Simulation summary

DFT-PBEsol gives W diffusion along the Σ13 (510)[001] STGB in bcc Mo (remark: the same calculation in r2SCAN missed its lab check) an energy of substitutional W relative to the lowest-energy W configuration there of 0.00 eV, an energy of the W_Mo–V_Mo pair relative to the most stable W state there of 1.27 eV and a ΔE_int for W (interstitial or interstitialcy, relative to the most stable W state there) of 1.44 eV.